Compound, Symmetry, System, Method, Remark, Result
triclinic Cd3Mg3S2Te4, #1, "neutral magnesium-site vacancy (site 3 of 3), 36 atoms per supercell, pure elements as reference", PBEsol, -, formation energy 4.0 eV
monoclinic Hf5SSe8Te, #8, -, LDA, doubtful: the gap is so narrow that the bands may be inverted, hole conductivity effective mass (directional harmonic mean) 0.224 mₑ
Fr2Se3, Cc, "neutral O interstitial, 30-atom cell, Se-rich", r²SCAN, -, formation energy -1.2 eV
monoclinic AgRbS3, #15, -, PET-OMat-S (machine-learned potential), -, enthalpy of formation -0.4 eV atom⁻¹
SrPdAuSn2, P4/nmm, "(100) surface, 4.7 Å film", r²SCAN, -, mean NN distance 2.770 Å; slab thickness d between the centres of the outermost atoms 2.894 Å; closest atom–atom distance 2.645 Å
SrPdPO5, C2/c, "neutral Li interstitial, 32-atom cell, from the pure elements", r²SCAN, -, formation energy -3.1 eV
CaLa5, P4/mmm, "(110) surface, 7.7 Å film", HSEsol, -, workfunction 2.9 eV
rhombohedral Nb16Y2C9, #160, long dopant–dopant distance, r²SCAN, -, N(E) within ~0.4 eV of E_F 0.550 states/eV per atom; energy change ΔE on forming the pair from isolated defects -0.157 eV
MgPtSn, F-43m, "neutral Pt vacancy, 24-atom cell, from the pure elements", vdW-DF-C09, doubtful: it includes the strain energy of another functional's geometry, formation energy 2.0 eV
Sc2Ni2O7, Fd-3m, "Pt substituting for Ni, 1 in 8", HSE06, -, ΔE_sub 0.5 eV
rhombohedral SnIn5, #155, "(10-10) surface plane, 6.6 Å thick", HSEsol, -, workfunction 4.1 eV
Pt5ZnAs, P4/mmm, "Al substituting for As, 1 in 4", r²SCAN+rVV10, -, ΔE_sub -0.8 eV
rhombohedral ZnHg3CdTe5, #160, "(11-20) surface plane, 4.5 Å thick", r²SCAN, -, E_vac − E_CBM 3.5 eV
monoclinic RuLa2NaO6, #14, "rhodium incorporated on the ruthenium sublattice, 1/4 substitution", PBEsol, not the ground state; doubtful, total spin magnetic moment of the cell 7 μB; maximum atom-resolved spin moment 1.539 μB
tetragonal TiTa2C2Si, #107, "neutral silicon-site vacancy, 30 atoms per supercell, pure elements as reference", PBEsol, -, formation energy 1.8 eV
Au4Y2Mg3, -, "(10-10) slab, approximately 8 Å thick, indexed in the ordered unit cell, with Ag on the outermost Au sites", rev-vdW-DF2, doubtful, N(E) within ~0.2 eV of E_F 0.558 states/eV per atom